Calculated properties

compound	symmetry	case	theory	remark	result	expt.
Be$_{2}$SSe	P$\bar{4}$m2, tetragonal	+2% biaxial strain in the (100) plane	r2SCAN meta-GGA	without LO-TO splitting	highest zone-center phonon frequency 616 cm⁻¹	-
PbOsTaLi	F$\bar{4}$3m, cubic	-	r2SCAN meta-GGA	-	mean electron effective mass 0.49 electron masses	-
wolframite-type TaGaO$_{4}$	-	-	r2SCAN+D3(BJ)	-	mean electronic relative permittivity 4.635; long-wavelength refractive index (mean over directions) 2.153	-
Hf$_{2}$S	P6$_{3}$/mmc, hexagonal	+1.2% biaxial strain in the (10-10) plane	r2SCAN meta-GGA	-	volume 19.6 Å³ per atom	-
KCsS	R$\bar{3}$m, rhombohedral	on the lattice of CsRbS	DFT (PBEsol)	-	lowest optical phonon at the zone centre (negative if imaginary) 44.92 cm⁻¹	-
HgAg$_{2}$GeS$_{2}$Te$_{2}$	Fmm2, orthorhombic	-	r2SCAN meta-GGA	-	volume 27.7 Å³ per atom	-
HgLi$_{2}$Br$_{4}$	I$\bar{4}$2m, tetragonal	-	HSE06 hybrid DFT	-	calculated smallest direct gap 3.484 eV	-
PbRaLi$_{2}$Se$_{4}$	I$\bar{4}$2m, tetragonal	on the lattice of Li2RaGeSe4	DFT (PBEsol)	-	lowest optical phonon at the zone centre (negative if imaginary) 46.75 cm⁻¹	-
CdAuCs$_{2}$I	P4/nmm, tetragonal	at 6 GPa	r2SCAN meta-GGA	-	volume 32.9 Å³ per atom	-
AgPt$_{2}$Ti	I4/mmm, tetragonal	-	DFT (PBEsol)	-	bulk modulus 220 GPa	-
Hf$_{5}$Si	R32, rhombohedral	-	DFT (PBEsol)	without LO-TO splitting	highest zone-center phonon frequency 320 cm⁻¹	-
calcite CaCO$_{3}$	-	+2.25% biaxial strain in the (10-10) plane	G0W0+BSE	-	binding energy of the lowest direct exciton 3.095 eV; energy of the lowest bright exciton 7.137 eV; refractive index at 589 nm with excitons 1.641	unstrained CaCO3 (R-3c): refractive index 1.58 (powder, average over orientations)
Al$_{4}$Ni$_{3}$Fe	P4/mmm, tetragonal	-1.2% biaxial strain in the (100) plane	DFT (PBEsol)	without LO-TO splitting	highest zone-center phonon frequency 384 cm⁻¹	-
zinc-blende GaN	F-43m	+3.6% shear strain between [110] and [001]	r2SCAN meta-GGA	-	energy relative to the unstrained cell 7.503 meV/atom; shear stress 5.755 GPa	-
Ga$_{2}$ZnSiAs$_{4}$	I$\bar{4}$2m, tetragonal	+2% biaxial strain in the (100) plane	optB86b-vdW	-	calculated smallest direct gap 0.428 eV	-
ScTiMn4	F-43m	-3% biaxial strain in the (111) plane	r2SCAN meta-GGA	doubtful	net magnetic moment 0.57 μB per atom	-
Ga$_{2}$Ag$_{3}$Ca	Cmmm, orthorhombic	+2% biaxial strain in the (001) plane	optB88-vdW	-	density of states within about 0.2 eV of the Fermi level 0.372 states/eV per atom	-
NbTiP$_{2}$	R3m, rhombohedral	-	r2SCAN meta-GGA	-	formation energy -1.12 eV per atom	-
NiPt	R$\bar{3}$m, rhombohedral	on the lattice of CuNi	CHGNet 0.3.0 (machine-learned potential)	-	lowest optical phonon at the zone centre (negative if imaginary) 104.5 cm⁻¹	-
Se	C2/m, monoclinic	-	LC-ωPBE	-	calculated band gap 4.76 eV	Se (P3121): band gap 1.8 eV (0 K)
Al$_{2}$In$_{3}$As$_{5}$	Imm2, orthorhombic	-	r2SCAN+D3(BJ)	-	hole mass (harmonic mean over directions) 0.164 m_e	-
NiMoSi$_{2}$	P4/nmm, tetragonal	-	HSE06 hybrid DFT	without LO-TO splitting	highest zone-center phonon frequency 468 cm⁻¹	-
CdCN$_{2}$	C2/m, monoclinic	-	rVV10	-	formation energy -0.01 eV per atom	-
ScNbO4	Cmc21	+2.4% biaxial strain in the (001) plane, other dimensions held	DFT (PBEsol)	-	lowest optical phonon at the zone centre (negative if imaginary) -27.49 cm⁻¹	-
NiPd$_{3}$Fe$_{2}$	C2/m, monoclinic	-	r2SCAN meta-GGA	-	lowest optical phonon at the zone centre (negative if imaginary) 98.29 cm⁻¹	-
Pb$_{2}$ZnI$_{6}$	C2/m, monoclinic	-	r2SCAN+rVV10	-	lowest optical phonon at the zone centre (negative if imaginary) -49.75 cm⁻¹	-
Al4PAs3	P-4m2	-	r2SCAN meta-GGA	-	transverse speed of sound in a polycrystal 3.716 km/s; elastic Debye temperature 437.0 K	-
FeTaO4	I-4m2	-3.6% biaxial strain in the (001) plane	r2SCAN meta-GGA	doubtful: the result may have an error that comes from the set-up or the analysis	largest spin moment on one atom 3.902 μB	unstrained FeTaO4 (P42/mnm): ordered moment 2.96 μB (for Fe, 77 K)
Al$_{2}$AgAu$_{2}$Sr	P$\bar{3}$m1, trigonal	-	OFR2	-	volume 20.7 Å³ per atom	-
Ga$_{2}$CdBa$_{2}$O$_{6}$	C2/m, monoclinic	-	r2SCAN+D3(BJ)-ATM	-	mean electron effective mass 0.36 electron masses	-
Bi$_{2}$La$_{3}$Te	Immm, orthorhombic	-	SG4	-	formation energy -1.26 eV per atom	-
Mo$_{4}$V	R$\bar{3}$m, rhombohedral	-	HSEsol+SOC	-	density of states within about 0.2 eV of the Fermi level 0.414 states/eV per atom	-